Computed values

With r²SCAN ΔSCF on r²SCAN+rVV10 geometries, we obtain for a surface Ta atom (bonded to 5 N, and to Cl of the adsorbate; 0.7 Å below the adsorbate-free surface's top heavy atom; one of 2 alike) beside intact adsorbed TaCl5 on bare cubic TaN(100), distorted (coverage 0.65 per nm²) (remark: its lab check passed, but had no case like this; the thin slab distorts; the surface is metastable, as it has a lower form; the slab is probably too thin, so it may be 0.4 eV off) a core-level Ta 4f7/2 binding-energy shift (relative to the substrate's own line) of 0.08 eV, an initial-state part of the Ta 4f7/2 shift (relative to the substrate's own line) of -0.04 eV and a final-state (screening) part of the Ta 4f7/2 shift (relative to the substrate's own line) of 0.12 eV.
Calculations on a Ta atom (bonded to 5 F and H) of intact adsorbed TaF5 on Si(111), with one H on each top Si atom (coverage 0.87 per nm²) with HSE06 ΔSCF on r²SCAN+rVV10 geometries (remark: not checked against measurements; less sure, as electrons probably drifted into a level that the hole pulls down; less sure for a transition metal in a compound) yield a core-level Ta 4f7/2 binding-energy shift (relative to Ta bonded to 5 F in gaseous TaF5) of -2.64 eV.
Calculations on a Ta atom (bonded to 5 I, and to O of the surface) of intact adsorbed TaI5 on α-cristobalite SiO$_{2}$(101) with 4.9 Q³ silanols/nm² (adsorbate coverage of 0.61 per nm²) with r²SCAN ΔSCF on r²SCAN+rVV10 geometries (remark: not checked against measurements; less sure for a transition metal in a compound) yield a core-level Ta 4f7/2 binding-energy shift (relative to Ta bonded to 5 I in gaseous TaI5) of -0.25 eV, an initial-state part of the Ta 4f7/2 shift (relative to Ta bonded to 5 I in gaseous TaI5) of 0.38 eV and a final-state (screening) part of the Ta 4f7/2 shift (relative to Ta bonded to 5 I in gaseous TaI5) of -0.63 eV.
With HSE06 ΔSCF on r²SCAN+rVV10 geometries, we obtain for a surface Ta atom (bonded to 5 O, and to Cl of the adsorbate; 1.9 Å below the adsorbate-free surface's top heavy atom) beside reacted HCl (split into Cl (on Ta) and H (on O)) on a-Ta$_{2}$O$_{5}$ with OH coverage of 4.7 nm⁻² (adsorbate coverage of 0.79 per nm²) (remark: its lab check passed, but had no case like this; one small patch, and a learned potential made the glass; the surface is metastable, as it has a lower form; other products may be lower; less sure for a transition metal in a compound) a core-level Ta 4f7/2 binding-energy shift (relative to the substrate's own line) of 0.01 eV.
Calculations on a Ta atom (bonded to 4 N and H, and to N of the surface) of intact adsorbed Ta(NtBu)(NEt2)3 on bare β-Si3N4(0001) (coverage 0.67 per nm²) with HSE06 ΔSCF on r²SCAN+rVV10 geometries (remark: not checked against measurements; the surface is metastable, as it has a lower form; less sure for a transition metal in a compound) yield a core-level Ta 4f7/2 binding-energy shift (relative to Ta bonded to 4 N in gaseous Ta(NtBu)(NEt2)3) of 1.83 eV.